{"compound": "trigonal CrSrTeO₆", "space_group": "#149", "method": "r²SCAN", "mean spins with what they induce (Cr) [μB]": 1.98}
{"compound": "monoclinic Ni₂Ge₃O₈", "space_group": "#12", "method": "r2SCAN+U", "mean spins with what they induce (Ni) [μB]": 2}
{"compound": "monoclinic GaAgCoLa₂", "space_group": "#11", "method": "r²SCAN", "mean spins with what they induce (Co) [μB]": 0.80}
{"compound": "cubic CrRbFr₂F₆", "space_group": "#225", "method": "r2SCAN+U", "mean spins with what they induce (Cr) [μB]": 3}
{"compound": "tetragonal CrTl₄Br₆", "space_group": "#128", "method": "r2SCAN+U+rVV10", "mean spins with what they induce (Cr) [μB]": 4}
{"compound": "cubic ZnIrCoNb", "space_group": "#216", "method": "r²SCAN", "mean spins with what they induce (Co) [μB]": 1.29}
{"compound": "trigonal NiBa₃Sb₂O₉", "space_group": "#164", "method": "r2SCAN+U", "mean spins with what they induce (Ni) [μB]": 2}
{"compound": "trigonal ScMnLiCl₆", "space_group": "#163", "method": "r2SCAN+U", "mean spins with what they induce (Mn) [μB]": 5}
{"compound": "cubic PtNiF₆", "space_group": "#225", "method": "r2SCAN+U", "mean spins with what they induce (Ni) [μB]": 2}
{"compound": "monoclinic IrK₃Rb₂O₆", "space_group": "#12", "method": "r²SCAN", "mean spins with what they induce (Ir) [μB]": 2}
{"compound": "trigonal Sn₂Fe₁₀NiBa₂O₂₂", "space_group": "#164", "method": "r²SCAN", "mean spins with what they induce (Ni) [μB]": 1.82}
{"compound": "orthorhombic FeSbO₄", "space_group": "#65", "method": "r²SCAN", "mean spins with what they induce (Fe) [μB]": 4.91}
{"compound": "cubic CuIrCoSi", "space_group": "#216", "method": "r²SCAN", "mean spins with what they induce (Co) [μB]": 1.01}
{"compound": "monoclinic TiSc₂MnO₆", "space_group": "#14", "method": "r2SCAN+U", "mean spins with what they induce (Mn) [μB]": 5}
{"compound": "monoclinic CuBaO₂", "space_group": "#12", "method": "r2SCAN+U", "mean spins with what they induce (Cu) [μB]": 1}
{"compound": "Cu4NiS4", "space_group": "I-42m", "method": "r²SCAN", "mean spins with what they induce (Ni) [μB]": 1.5}
{"compound": "monoclinic ReKOBr₄", "space_group": "#12", "method": "r²SCAN", "mean spins with what they induce (Re) [μB]": 1.95}
{"compound": "cubic SnRhRuTi", "space_group": "#216", "method": "r²SCAN", "mean spins with what they induce (Ru) [μB]": 0.41, "mean spins with what they induce (Rh) [μB]": 0.58}
{"compound": "trigonal PdAgTeO₆", "space_group": "#163", "method": "r²SCAN", "mean spins with what they induce (Ag) [μB]": 0.99}
{"compound": "monoclinic SnFeF₆", "space_group": "#12", "method": "r2SCAN+U", "mean spins with what they induce (Fe) [μB]": 4}
{"compound": "tetragonal MnBa₂F₆", "space_group": "#139", "method": "r2SCAN+U", "mean spins with what they induce (Mn) [μB]": 5}
{"compound": "Li5MnI8", "space_group": "Cmmm", "method": "r²SCAN", "mean spins with what they induce (Mn) [μB]": 4}
{"compound": "Ce4FeO10", "space_group": "P2/c", "method": "r²SCAN", "mean spins with what they induce (Fe) [μB]": 4.28}
{"compound": "monoclinic TcRb₂I₄Br₂", "space_group": "#12", "method": "r2SCAN+rVV10", "mean spins with what they induce (Tc) [μB]": 3}